Computed values

With DFT (r2SCAN), we obtain for Li$_6$InN$_3$ in Cc, #9 a net magnetic moment μ of 0.00 μ_B/atom. With HSE06+D3, we obtain for SiB$_2$CP$_2$ in Cmc2$_1$, #36 an E$_f$ of -0.29 eV/atom. With r2SCAN+rVV10, we obtain for ordered MoTe$_{1.5}$Se$_{0.5}$ in P-6m2, #187 an E$_f$ of -0.40 eV/atom. With DFT (r2SCAN), we obtain for LaAcCoAlO$_6$ in P4/nmm, #129 a net magnetic moment μ of 0.00 μ_B/atom. With DFT (r2SCAN), we obtain for ZrTe2O8 in P21 (no spin) a crystal density of 6.00 g/cm3 and an E$_{coh}$ per atom of 4.66 eV/atom. With DFT (r2SCAN), we obtain for Sc4Hf2C5 in P2/m an E$_f$ of -0.73 eV/atom. Calculations on ordered Mg$_{0.5}$Zn$_{0.5}$O in P4/nmm, #129 with DFT (r2SCAN) yield a crystal density of 5.29 g/cm3 and a formation energy ΔE$_{cp}$ relative to the most competing phases of 49 meV/atom. Calculations on CoGa5O9 in C2/m with DFT (r2SCAN) yield a G-modulus of 85 GPa and a Young's modulus of 221 GPa. With r2SCAN+rVV10, we obtain for InAl3Sb4 in Pmn21 an E$_f$ of -0.22 eV/atom. Experimentally, BaCeO3 (perovskite, Pnma) has a formation enthalpy of -1688.6 kJ/mol (powder, 298 K, solution calorimetry). Calculations on BaCeO3 in Imma with DFT (r2SCAN) yield an E$_f$ of -3.43 eV/atom. With r2SCAN+rVV10, we obtain for the GeF$_2$(0 1 1) surface in P2$_1$2$_1$2$_1$, #19 an E$_{surf}$ of 0.22 J/m^2. With hybrid DFT (HSE06), we obtain for MgBe3O4 in Pmn21 a computed min. direct gap of 7.75 eV, a crystal density of 3.04 g/cm3 and a formation energy ΔE$_{cp}$ relative to the most competing phases of 72 meV/atom.